First-principles data

Mg3P2 [Pn-3m, #224] | DFT-PBEsol | conduction-band effective mass: 0.31 mₑ
SiGeTeS3 [P1, #1], 1 + 1 superlattice | GLLB-SC | conduction-band effective mass: 0.88 mₑ